With transition-state theory on rev-vdW-DF2//r2SCAN+rVV10, we obtain for the reaction RuO4 → RuO4* (in which the surface's Si-N bond parts) at a full inhibitor layer of 1,2,4-triazole (bound by triazole + NH2* → C2H2N3* + NH3; 3.4 per nm²), less one molecule per cell, on amorphous Si3N4 film surface with NH2 and NH site densities of 4.3 and 4.3 nm⁻², respectively (at a gas pressure of 10 Pa, in a 1.16 nm² simulation cell) (remark: not checked against measurements; from a constrained structure, not a true saddle; its edge-sharing tetrahedra may be unusually reactive; one patch of a glass that a learned potential made; the final products' energy is unknown; the slab has a lower form; with estimated vibrations) a log10 of the net rate per site in s⁻¹ at 150 °C, ignoring competing reactions of -35.5, a log10 of the net rate per site in s⁻¹ at 250 °C, ignoring competing reactions of -28.6 and a log10 of the net rate per site in s⁻¹ at 350 °C, ignoring competing reactions of -23.8.

Calculations on the reaction MoOCl4 → MoOCl3* + Cl* on amorphous SiO2 dried to 1.4 free OH per nm², with strained Si atoms exposed (at a gas pressure of 10 Pa, in a 1.45 nm² simulation cell) with transition-state theory on HSE06-D3(BJ)//r2SCAN+rVV10 (remark: r2SCAN+rVV10 missed its lab check on sticking probabilities; a higher saddle may lie on the way; an upper limit; no saddle was found; one patch of a glass that a learned potential made; the slab has a lower form) yield a log10 of the net rate per site in s⁻¹ at 150 °C, ignoring competing reactions of 4.2, a log10 of the net rate per site in s⁻¹ at 250 °C, ignoring competing reactions of 4.2, a log10 of the net rate per site in s⁻¹ at 350 °C, ignoring competing reactions of 4.1 and a log10 of the net rate per site in s⁻¹ at 450 °C, ignoring competing reactions of 4.1.

Calculations on the reaction [C2H5O]* + MoO2Cl2 → Cl* + [C2H5O]MoO2Cl* at a full inhibitor layer of ethanol (bound by EtOH → C2H5O* + ½ H2; 5.7 per nm²), less one molecule per cell, on clean Ru(0001) surface (at a gas pressure of 10 Pa, in a 1.57 nm² simulation cell) with transition-state theory on rev-vdW-DF2//r2SCAN+rVV10 (remark: not checked against measurements; the adsorbed precursor is ionized, so this holds only at about one per cell; the product can fall back, so it assumes a further step that takes 1 s; with estimated vibrations) yield a log10 of the net rate per site in s⁻¹ at 250 °C, ignoring competing reactions of 4.2, a log10 of the net rate per site in s⁻¹ at 400 °C, ignoring competing reactions of 0.9 and a log10 of the net rate per site in s⁻¹ at 550 °C, ignoring competing reactions of -1.7.

With transition-state theory on r2SCAN+rVV10, we obtain for the reaction [C4H10O3P]* + Ru(tmm)(CO)3 → [C4H10O3P]Ru(tmm)(CO)2* + CO (Ru(tmm)(CO)3 = tricarbonyl(trimethylenemethane)ruthenium) at a full inhibitor layer of butylphosphonic acid (bound by BuPO3H2 → PC4H10O3* + ½ H2; 5.6 per nm²), less one molecule per cell, on bare (100) face of TiN (at a gas pressure of 10 Pa, in a 1.78 nm² simulation cell) (remark: not checked against measurements; from a constrained structure, not a true saddle; the final products' energy is unknown; with estimated vibrations) a log10 of the net rate per site in s⁻¹ at 150 °C, ignoring competing reactions of -43.9, a log10 of the net rate per site in s⁻¹ at 250 °C, ignoring competing reactions of -36.0 and a log10 of the net rate per site in s⁻¹ at 350 °C, ignoring competing reactions of -30.6.

With transition-state theory on rev-vdW-DF2//r2SCAN+rVV10, we obtain for the reaction AlMe2(OiPr) → AlC4H10O* + CH3* (AlMe2(OiPr) = isopropoxodimethylaluminium) at a full inhibitor layer of bis(dimethylamino)dimethylsilane (bound by SiMe2(NMe2)2 → SiC4H12N* + C2H6N*; 1.3 per nm²), less one molecule per cell, on clean W(110) surface (at a gas pressure of 10 Pa, in a 1.48 nm² simulation cell) (remark: not checked against measurements; the product can fall back, so it assumes a further step that takes 1 s; with estimated vibrations) a log10 of the net rate per site in s⁻¹ at 150 °C, ignoring competing reactions of 3.4, a log10 of the net rate per site in s⁻¹ at 250 °C, ignoring competing reactions of 2.7 and a log10 of the net rate per site in s⁻¹ at 350 °C, ignoring competing reactions of 2.3.

With transition-state theory on r2SCAN+rVV10, we obtain for the reaction O-H* + HfCl4 → O-HfCl3* + HCl at a full inhibitor layer of HCOOH (bound by HCOOH + OH* → CHO2* + H2O; 6.7 per nm²), less one molecule per cell, on amorphous HfO2 with 6.7 OH per nm² (1.19 nm² cell, gas at 10 Pa) (remark: not checked against measurements; from a constrained structure, not a true saddle; one patch of a glass that a learned potential made; other bonds change too; with estimated vibrations) a log10 of the net rate per site in s⁻¹ at 150 °C, ignoring competing reactions of -13.4, a log10 of the net rate per site in s⁻¹ at 250 °C, ignoring competing reactions of -9.8 and a log10 of the net rate per site in s⁻¹ at 350 °C, ignoring competing reactions of -8.4.

With transition-state theory on ωB97M-V//r2SCAN+rVV10, we obtain for the reaction SiHCl3 → SiHCl2* + Cl* on amorphous Al2O3 surface with an OH density of 7.2 nm⁻² (at a gas pressure of 10 Pa, in a 1.11 nm² simulation cell) (remark: r2SCAN+rVV10 missed its lab check on sticking probabilities; a product has no bond to the surface, and might desorb; includes a surface proton's move; one patch of a glass that a learned potential made; other bonds change too; the product can fall back, so it assumes a further step that takes 1 s; the slab has a lower form; with estimated vibrations) a log10 of the net rate per site in s⁻¹ at 150 °C, ignoring competing reactions of 0.2, a log10 of the net rate per site in s⁻¹ at 250 °C, ignoring competing reactions of -2.5, a log10 of the net rate per site in s⁻¹ at 350 °C, ignoring competing reactions of -4.3 and a log10 of the net rate per site in s⁻¹ at 450 °C, ignoring competing reactions of -5.6.